DFT results

Task: estimate the r²SCAN ΔSCF result for an O atom (bonded to 1 Hf at 2.10 Å and 3 Mo at 2.11 to 2.29 Å; 2.2 Å from the defect's centre; 1.5 Å into the monoclinic HfO2(010) from the electrode's outer plane) at an O vacancy (1.7 Å into the monoclinic HfO2(010) from the electrode's outer plane) in a stack of Mo(110)/m-HfO2(010)/Mo(110) stack with 5.6 extra O atoms per nm² (remark: atoms' shifts narrowly missed their lab check; one small model of the interface; the oxide's binding energies are probably too high).
Answer: O 1s XPS peak position in binding energy (EF = 0, calibrated to one measured peak) 530.78 eV